Simulation summary

pristine Si(001)(2×1), band of the rock of CH3 bonded to Si (mixed with the wag of SiH2 bonded to C and Ge; 2 modes per cell) at the reacting site after the step SiH3CH3(g) → SiH2CH3* + H* (at the two atoms of one dimer (bare Si and bare Ge)), supercell cross-section 2.4 nm² | PBEsol (remark: not checked against measurements; the product may have lower forms; rough, from few k-points) | per-cell infrared absorption intensity summed over x and y in the surface plane 250 km/mol
SiO2 on Si0.75Ge0.25(001) strained to the silicon lattice, Si dangling bond (backed by two Si and one Ge, a centre of the Pb family) near the interface, 0.9 Å into the Si0.75Ge0.25 from interface 1, total charge +1, reaction: Si-H + H on an anion → bare Si + H2 | HSE06 (remark: one path at one site in one model; an end point may not be fully relaxed; the reactants have a lower arrangement; this method missed its lab check) | initial-state energy relative to an isolated neutral dangling bond, gas-phase H2 and a hole at the valence-band maximum of Si0.75Ge0.25 -0.26 eV
polar orthorhombic (Pca21) HfO2 with Ba on 3.12% of the cation sites and compensating vacancies on 1.56% of the O sites, (111) film at -2% biaxial strain, one quasi-random Hf31BaO63 cell, single domain, axis 1 the long one and 3 along the polarization as counted from fluorite | r²SCAN+rVV10 (remark: not checked against measurements) | piezoelectric stress coefficient e33 -1.92 C/m² | piezoelectric stress coefficient e31 -1.27 C/m² | piezoelectric stress coefficient e32 -1.78 C/m² | piezoelectric stress coefficient e15 -0.15 C/m² | piezoelectric stress coefficient e24 0.61 C/m²
initially bare GaAs(110), after adsorbing 8.9 Cl per nm², removal of one surface atom as GaCl3(g), 1.35 nm² cell | HSE06//r²SCAN+rVV10 (remark: not checked against measurements; a rebuilt layer, which a real surface needn't reach; an upper bound) | minimum removal energy over the sites sampled, any ligands coming from the surface 0.29 eV
surface reaction SiF2N(CH3)2_ads → N(CH3)2_ads + SiF2_ads on C54 TiSi2(111), Si termination | RPBE//rev-vdW-DF2 | activation barrier relative to the adsorbed reactant 0.71 eV
CH3CH2CH2CH* → CH3CH2CH2C* + H* step on the Al-terminated γ-TiAl(110) slab | r²SCAN+rVV10//rev-vdW-DF2 (remark: not checked against measurements; the slab's lower magnetic state isn't used) | reaction energy E_rxn, non-interacting separate adsorbates -0.43 eV
clean NiSi(010) slab (Miller indices referred to the Pnma cell with b shortest), C atom (in C3H9Si; bonded to 3 H and Si; one of 3 alike) of reacted SiMe3Cl (split into C3H9Si (on Si) and Cl (on Si)), surface coverage 0.89 nm⁻² | RPBE ΔSCF on r²SCAN+rVV10 geometries (remark: not checked against measurements; the thin slab distorts; the surface is metastable, as it has a lower form; other products may be lower) | C 1s core-level shift (CLS) referenced to C with 3 H and one Si as neighbors in the free chlorotrimethylsilane molecule, with the adsorbate-free substrate's work function added -1.91 eV
one calcium atom on an unsupported, defect-free monolayer of 1T-HfSe2, adsorption site, 48-atom periodic sheet | HSE06+rVV10 on r²SCAN+rVV10 geometries (remark: the spin state depends on the k-mesh) | highest occupied eigenvalue aligned to the electrostatic vacuum potential on the atom's side -4.02 eV | lowest unoccupied level relative to vacuum on the atom side -3.78 eV
amorphous gallium zinc oxide with an atomic Ga:Zn ratio of 1:5, Zn atom (neighbours O at 1.93, 1.99 and 2.01 Å; nearest metal Zn at 2.81 Å; 2.44 Å from the defect) at an O vacancy holding one H (charge 0; as H on metal; the missing O was bonded to 5 Zn; nearest metals Zn at 2.0 Å, Zn at 2.2 Å, Zn at 2.2 Å, Zn at 2.4 Å and Zn at 2.4 Å) | LAK on r²SCAN geometries (remark: not checked against measurements; a learned potential made the glass; it may ionize in a larger cell; the isotropic part lacks core polarization; this form is never the stable one in HSE06) | A_iso(⁶⁷Zn) 216 MHz | smallest-magnitude principal value of the ⁶⁷Zn hyperfine tensor 205 MHz | intermediate-magnitude principal value of the ⁶⁷Zn hyperfine tensor 208 MHz | largest-magnitude principal value of the ⁶⁷Zn hyperfine tensor 235 MHz
gas-phase dissociative ionization e⁻ + Hf(OiPr) → Hf + OiPr⁺ (rearranged) + 2 e⁻ | CCSD(T)//ωB97X-D3(BJ) (remark: not checked against measurements; an atom's spin-orbit lowering may be too small) | 0 K thermochemical threshold energy 11.10 eV
amorphous In-Ga-Zn oxide (In:Ga:Zn = 2:2:1), In atom (bonded to 6 O; 3.01 Å from the defect) at interstitial H (charge -1; as H on metal; nearest metals Ga at 1.7 Å, Zn at 1.7 Å, In at 3.0 Å, Ga at 3.0 Å and In at 3.2 Å) | r2SCAN (remark: not checked against measurements; a learned potential made the glass; usually not the lowest form at this charge; includes a lasting rearrangement of the glass; without the cell's charged background, about 0.2 eV higher per unit of positive charge; with the core hole its sign may differ) | initial-state In 1s core-level binding energy shift relative to the In average in the defect-free film 0.01 eV | initial-state In 1s core-level shift (CLS) from the same atom's binding energy in the pristine structure 0.07 eV
aqueous [Ru(H2O)6]²⁺, octahedral, singlet | B3LYP-D4/C-PCM with no outer waters | highest ν_harm 3801 1/cm
TiN(100) surface carrying 5.6 adsorbed bromine atoms per nm², with no adsorbates beforehand, removal of one surface atom as TiBr4(g), 0.71 nm^2 surface supercell | rev-vdW-DF2//r²SCAN+rVV10 (remark: not checked against measurements; an upper bound) | minimum removal energy over the sites sampled, any ligands coming from the surface 5.03 eV
product complex of the gas-phase protolysis Pt(CH3)2(cod) + HCOOH → Pt(HCOO)(CH3)(cod) + CH4, singlet; cod: 1,5-cyclooctadiene | r²SCAN-D4//ωB97X-D3(BJ) (remark: not checked against measurements) | relative enthalpy at 298 K (vs. separated reactants) -81.8 kJ/mol
hydroxylated m-HfO2(-111), OH_t = 2.3 nm⁻² and OH_br = 2.3 nm⁻² (t = terminal, br = bridging), reaction O-Hf(NEtMe)3* → O-Hf(NEtMe)(NMeCHMe)* + HNEtMe (hydrogen transfer between ligands; following O-H* + Hf(NEtMe)4 → O-Hf(NEtMe)3* + HNEtMe; the grafted Hf is bonded to two O of the surface), periodic surface cell, 1.31 nm² | transition-state theory on ωB97M-V//r²SCAN+rVV10 (remark: not checked against measurements; the products lie above the transition state) | lg(k/s⁻¹), path start → TS, at 100 °C -9.4 | lg(k/s⁻¹), path start → TS, at 200 °C -4.6 | lg(k/s⁻¹), path start → TS, at 300 °C -1.5 | lg(k/s⁻¹), path start → TS, at 400 °C 0.7
gaseous Rh(Me-amd)(cod), name: (1,5-cyclooctadiene)(N,N'-dimethylacetamidinato)rhodium | PBE0-D3(BJ)//ωB97X-D3(BJ) (remark: not checked against measurements) | ionisation energy (vertical) 6.69 eV | adiabatic ionisation energy 6.32 eV
InMe3 adsorbed on 4H-SiC(0001), with one OH on each top Si atom, coverage 1.02 × 10¹⁴ cm⁻², molecular state | rev-vdW-DF2//r²SCAN+rVV10 (remark: not checked against measurements; an idealized termination) | electronic adsorption energy ΔE_ads, exothermic negative -0.52 eV
otherwise clean (11-20)-oriented GaN surface, reaction H2(g) + Cl* → H* + HCl(g) (exchange with a surface group; the molecule's H atom bonds to the surface group's Cl atom, and the rest of the molecule stays on the surface) at a surface Ga atom, co-adsorbed H on an adjacent N, slab supercell with 1.14 nm² surface area per side | r²SCAN+rVV10 | change in the pre-reaction adsorption energy on including ZPE 0.10 eV | ΔZPE of reaction (separated reactants → separated products) 0.07 eV
Si44N62H26 supercell representing amorphous SiN:H with 20 at% H, reaction Si-N + NH3 → Si-NH2 + H-N of one molecule with one Si-N bond, final state of the reaction at one typical site: 1.71 Å bond, attacked Si with 4 N neighbors, leaving N with 3 Si neighbors, angles to the bond 111° and 131° | r²SCAN+rVV10 (remark: the glass is a bond-switching model; other bonds change too; the attacked bond doesn't fully break) | Bader charge on Si at the site of attack 3.07 e | Bader charge q(N) of the leaving atom -2.06 e | AIM charge on the nitrogen atom from the reactant molecule -1.63 e | net Bader charge on the transferring H 0.46 e
gas-phase dissociative ionization e⁻ + Ni(MeCp)H → Ni(MeCp)⁺ + H + 2 e⁻ | PBE0-D3(BJ)//ωB97X-D3(BJ) (remark: not checked against measurements; a ground state's spin is unsure) | 0 K thermochemical threshold energy 9.41 eV
InGaZnO4 (amorphous, low density, 5.53 g/cm³), In atom (bonded to 5 O; 3.73 Å from the defect) at interstitial H (charge -1; as H on metal; nearest metals Zn at 1.6 Å, In at 2.0 Å, Zn at 3.2 Å, Zn at 3.3 Å and In at 3.7 Å) | HSE06 on r²SCAN geometries (remark: such values missed their lab check, which had only other elements; a learned potential made the glass; usually not the lowest form at this charge) | ¹¹⁵In quadrupole coupling C_Q (eQV_zz/h) 176 MHz
beta-gallium(III) oxide, N(O), charge 0, spin 1/2, on the O site with 3 Ga at a mean 1.87 Å, about Cs symmetry, nucleus: O with 3 Ga at 1.85 to 1.96 Å, 2.68 Å from the atom with the most spin | r²SCAN on HSE06 geometries | ¹⁷O nuclear quadrupole coupling e²Qq/h 5.38 MHz | local spin population from Voronoi analysis 0.059 electrons
a free-standing (111) film of 5 cation layers cut from monoclinic (P21/c) Hf0.5Zr0.5O2, Hf and Zr in alternate planes, with 4 HF taken up on each face per 49 Å² cell | r²SCAN+rVV10 (remark: the same calculation in HSE06 missed its lab check; sensitive to the arrangement of H; the k-mesh can miss a band edge) | E_vac − E_VBM(bulk) on the side with the higher vacuum level 7.56 eV | depth of the bulk valence band maximum below the lower of the two surface vacuum levels 7.51 eV
(0001) surface of rhenium carrying 1.0 Br per nm² on the terrace, etch step *ReBr2 + *Br → ReBr3(g) (the Re is an adatom, and takes Br from the terrace), 1.05 nm^2 surface supercell | r²SCAN+rVV10 (remark: not checked against measurements; the open-shell product is less sure) | product desorption energy 5.72 eV | desorption energy of the gaseous product relative to its most stable adsorbed state found 5.96 eV
Al2O3 on 4H-SiC(0001), model's 19 Al atoms bonded to five O in the amorphous Al2O3 in a stack | PBEsol on HSE06 geometries (remark: atoms' shifts narrowly missed their lab check; one small model of the interface; the frozen core made Al's shifts 12% off in test molecules) | avg. initial-state Al 2p CLS vs. mean BE in the a-Al2O3 interior 0.00 eV | initial-state Al 2p XPS shift (minimum, referenced to the average peak position inside the amorphous Al2O3 film) -0.95 eV | Al 2p ΔBE_max (initial state, vs. a-Al2O3 interior mean) 1.06 eV
amorphous gallium zinc oxide with an atomic Ga:Zn ratio of 5:1, O atom (bonded to 3 Ga; 3.44 Å from the defect) at interstitial H (charge -1; as H on metal; nearest metals Ga at 1.7 Å, Ga at 2.0 Å, Ga at 2.2 Å, Ga at 2.7 Å and Ga at 2.9 Å) | LAK on r²SCAN geometries (remark: such values missed their lab check; a learned potential made the glass; usually not the lowest form at this charge; the sign means little, as η is near 1) | ¹⁷O quadrupole coupling constant (C_Q) 5.20 MHz
the gas-phase reaction Ni(triaz)2 → Ni(triaz) + triaz, triaz: 1,3-diisopropyltriazenido | a collision-limit estimate on r²SCAN-D4//PBE0-D3(BJ) (remark: not checked against measurements; a ground state's spin is unsure; the program warned about an electronic state) | log10 of the upper limit to the high-pressure-limit rate constant (s⁻¹) at 200 °C -15.2 | log10 of the upper limit to the high-pressure-limit rate constant (s⁻¹) at 300 °C -8.7 | log10 of the upper limit to the high-pressure-limit rate constant (s⁻¹) at 400 °C -4.1
diamond (carbon), Cl(C), charge -2, spin 1/2, about Cs symmetry, nucleus: C with 4 C at 1.53 to 1.59 Å, 4.56 Å from the atom with the most spin | PBEsol on HSE06 geometries | isotropic HFCC for ¹³C 23.9 MHz | dipolar ¹³C hyperfine coupling constant T (A∥ = a_iso + 2T) 0.38 MHz | local spin population from Voronoi analysis 0.011 electrons
two-atom system of uncharged B and Co in free space, lowest-energy electronic solution found | scalar-relativistic r²SCAN | highest occupied molecular orbital energy at a separation of 0.1 Å -4.13 eV | highest occupied molecular orbital energy at a separation of 0.125 Å -4.08 eV | highest occupied molecular orbital energy at a separation of 0.15 Å -4.01 eV | highest occupied molecular orbital energy at a separation of 0.2 Å -3.82 eV | highest occupied molecular orbital energy at a separation of 0.25 Å -3.81 eV | highest occupied molecular orbital energy at a separation of 0.3 Å -3.81 eV
first transition state in the aqueous cleavage of the Si-F bond of Si(OH)F2-F by OH⁻, 3 further explicit waters, etchant at 1 mol/L, associative path; at this point: Si-O forms and 2 H transfers | B3LYP-D4/C-PCM | Si–F(leaving group) distance 1.673 angstrom | magnitude of the imaginary wavenumber 815 1/cm | internuclear distance of the nascent Si–O bond 2.026 angstrom | angle between the forming bond and the leaving-group bond 171 °
the reaction SiH2N(C(CH3)(NCH3))(CH3)* → Me-amd* + SiH2* on Ru(10-11), Me-amd: N,N'-dimethylacetamidinate | harmonic transition-state theory on r²SCAN+rVV10//rev-vdW-DF2 (remark: the same calculation in rev-vdW-DF2 missed its lab check on barriers) | log10 k_f(200 °C) in s⁻¹ 7.6 | log10 k_f(300 °C) in s⁻¹ 8.6 | log10 k_f(400 °C) in s⁻¹ 9.3 | log₁₀(k_−1/s⁻¹), reverse step, per site with θ = 1 for each reacting adsorbate, T = 300 °C 2.1
O-site N in amorphous In-Zn mixed oxide ([In]:[Zn] = 1:5), averaged over sites, E_F = CBM, ½N2 and ½O2 references | HSE06 (relaxed in HSE06) (remark: a learned potential made the glass; not checked against measurements, and a related check on crystals missed) | E_form, charge state +1 5.25 eV | E_form, charge state 0 4.72 eV | E_form, charge state -1 4.03 eV